In2P2S6 (Pc)
functional: r2SCAN+rVV10
shear modulus G: 12.5 GPa
elastic modulus (E): 30.6 GPa
Poisson's ratio: 0.23
ρ_calc: 3.36 g/cc
bulk modulus: 17.5 GPa
universal anisotropy factor AU: 0.58

Pd6Ag3Sb (P21/m)
functional: DFT (r2SCAN)
ħω_p: 3.80 eV
r.m.s. Fermi speed: 5.33 ×10⁵ m/s
resistivity–mean free path product (ρλ): 19.4 ×10⁻¹⁶ Ω m²
ħω_p,min: 3.30 eV
ħω_p (max): 4.29 eV
ρλ along the most favorable axis: 16.0 ×10⁻¹⁶ Ω m²

WO2(TeO3) (Cc)
functional: DFT (r2SCAN)
linear pressure coefficient of Eg: -73.9 meV/GPa
calculated hydrostatic deformation potential of the gap (dE_g/dlnV): 3.52 eV
calculated derivative of the smallest direct gap with respect to ln V: 2.76 eV
bulk modulus: 47.6 GPa

BaPd2Zn3 (Cmcm)
functional: DFT (r2SCAN)
bare intraband plasma frequency ħω_p: 3.51 eV
minimum Drude plasma frequency over polarization directions: 3.03 eV
energy of the lowest-lying plasmon: 10.03 eV
plasmonic FOM (−Re ε/Im ε) at 633 nm: 0.47
absorptance averaged over the solar spectrum in the opaque limit: 36 %
VLT (10 nm film): 31 %

Sr2RhPdSn4 (Amm2)
functional: DFT (r2SCAN)
density of states at the Fermi energy: 0.39 per eV per atom

PrTmS3 (P21/m)
functional: hybrid DFT (HSE06)
remark: 4f levels left out
calculated minimum direct band gap: 1.39 eV

Fe3NiIr2 (Cmmm)
functional: DFT (r2SCAN)
C11: 315 GPa
C12: 147 GPa
C13: 206 GPa
C22: 311 GPa
C23: 204 GPa
C33: 319 GPa

ScFe2Si2 (I4/mmm)
functional: DFT (r2SCAN)
density of states at the Fermi energy: 0.35 per eV per atom

CsLiIrF6 (P312)
functional: hybrid DFT (HSE06)
calculated minimum direct band gap: 2.19 eV

MgGaF5 (C2221)
functional: DFT (r2SCAN)
electron effective mass m*: 0.57 m0

Sr2CaBi2Cu2O8 (Ccc2)
functional: hybrid DFT (HSE06)
magnitude of the largest Cu magnetic moment within atomic spheres: 0.65 Bohr magnetons

Mg4Pd3As (R-3m)
functional: DFT (r2SCAN)
optical dielectric constant (real part, 633 nm): -10
imaginary part of the dielectric constant at a wavelength of 633 nm: 19

MgS (P63mc)
functional: DFT (r2SCAN)
compression modulus: 60 GPa
experimental value: MgS (Fm-3m): bulk modulus = 78.9 GPa

Nb12RhSn3 (Pmmm)
functional: DFT (r2SCAN)
ε2^inter(0.5 eV): 115
ε2^inter(0.75 eV): 73
ε2^inter(1 eV): 52
ε2^inter(1.25 eV): 47
ε2^inter(1.5 eV): 39
ε2^inter(2 eV): 29

SrAu4Al2 (I4/mmm)
functional: DFT (r2SCAN)
Sr 4d contribution to N(EF) in states per eV per Sr atom: 0.38
Au 5d contribution to N(EF) in states per eV per Au atom: 0.073
Al 3p contribution to N(EF) in states per eV per Al atom: 0.37

ZrCu3Ga (P21/m)
functional: DFT (r2SCAN)
maximum ρλ over the transport axes: 25.0 ×10⁻¹⁶ Ω m²

PuBe4H12 (Im-3)
functional: DFT (r2SCAN)
magnitude of ms(Pu) with SOC: 3.25 Bohr magnetons

Mg3Ru5P4 (Pm)
functional: DFT (r2SCAN)
reflectance at a wavelength of 450 nm: 49 %
reflectance at a wavelength of 550 nm: 47 %
reflectance at a wavelength of 633 nm: 50 %
reflectance at a wavelength of 650 nm: 50 %

Cu4TiS4 (I-42m)
functional: DFT (r2SCAN)
EFG Vzz (Ti): 0.63 ×10²¹ V/m²
(Vxx − Vyy)/Vzz at the Ti site: 0.00
Ti quadrupolar coupling magnitude: 3.77 MHz
highest NQR transition frequency for Ti: 0.808 MHz
EFG Vzz (S): -1.46 ×10²¹ V/m²
(Vxx − Vyy)/Vzz at the S site: 0.02

Cr3NiB6 (Amm2)
functional: DFT (r2SCAN)
Cr 3d contribution to N(EF) in states per eV per Cr atom: 0.97
Ni 3d contribution to N(EF) in states per eV per Ni atom: 0.44
B 2p contribution to N(EF) in states per eV per B atom: 0.084

Sr4MnN4 (Pnma)
functional: DFT (r2SCAN)
minimum Mn–N interatomic distance: 1.67 angstrom
minimum Sr–N interatomic distance: 2.42 angstrom

Co2Ir (Immm)
functional: DFT (r2SCAN)
ε2^inter(0.5 eV): 75
ε2^inter(0.75 eV): 56
ε2^inter(1 eV): 40
ε2^inter(1.25 eV): 37
ε2^inter(1.5 eV): 34
ε2^inter(2 eV): 27

Rb2Co(SeO4)2·6H2O Tutton's salt
functional: r2SCAN+U shifted to the HSE06 gap
refractive index (589 nm, nearly ⊥ bc plane): 1.57
refractive index n along [010] at λ = 589 nm: 1.58
refractive index at 589 nm at 4° to the c axis: 1.58

Sr2SnSe3 (Immm)
functional: r2SCAN+rVV10
C11: 84.6 GPa
C12: 14.6 GPa
C13: 46.2 GPa
C22: 121 GPa
C23: 15.0 GPa
C33: 86.6 GPa

Na2FeIrO6 (Cm)
functional: hybrid DFT (HSE06)
calculated Eg: 0.36 eV

Zr2RuAg (P4/mmm)
functional: DFT (r2SCAN)
average volume of zirconium atoms by Bader partitioning: 14.7 Å^3
average volume of ruthenium atoms by Bader partitioning: 22.5 Å^3
average volume of silver atoms by Bader partitioning: 23.2 Å^3

MnIr2Ga4 (R-3m)
functional: DFT (r2SCAN)
remark: metallic, and in good metals electrons carry most of the heat
Pugh's ratio B/G: 2.89
vl: 4.62 km s⁻¹
transverse sound velocity: 2.25 km s⁻¹
average sound velocity: 2.53 km s⁻¹
ΘD: 304 K
κph,min: 0.83 W m-1 K-1

ScZr2Rh9 (P4/mmm)
functional: DFT (r2SCAN)
color coordinate L*: 81
CIE a*: 11
CIELAB b* (+ yellow, − blue): 5
CIELAB chroma: 12

Mg6Zn5 (C2/m)
functional: DFT (r2SCAN)
ε2^inter(0.5 eV): 136
ε2^inter(0.75 eV): 93
ε2^inter(1 eV): 70
ε2^inter(1.25 eV): 48
ε2^inter(1.5 eV): 32
ε2^inter(2 eV): 18

K2SrUTe4 (P2/m)
functional: r2SCAN+rVV10
hole eff. mass (b direction): 0.40 m0
hole band mass in a direction inclined at 7° to [100]: 4.5 m0
hole effective mass at 7° from the normal to the ab plane: 11 m0

Ag9In2Sn (P4/mmm)
functional: DFT (r2SCAN)
ε2^inter(3 eV): 6.8
ε2^inter(5 eV): 4.0

Ta3FeRu2 (Cmmm)
functional: DFT (r2SCAN)
EFG Vzz (Fe): 1.34 ×10²¹ V/m²
(Vxx − Vyy)/Vzz at the Fe site: 0.05